Formula & Symmetry & Theory & Volume [Å³ per atom] \\
\hline
CoAu$_2$Zn$_5$ & I4/mmm, no. 139 & DFT-PBEsol & 13.9 \\
Ba$_3$Al$_2$GeSi & C2/c, no. 15 & MACE-MPA-0 (machine-learned potential) & 31.6 \\
AlGa$_2$N$_3$ & Cmc2$_1$, no. 36 & MACE-MPA-0 (machine-learned potential) & 11.4 \\
CsAu$_2$As & Cmcm, no. 63 & MACE-MPA-0+D3(BJ) (machine-learned potential) & 33.1 \\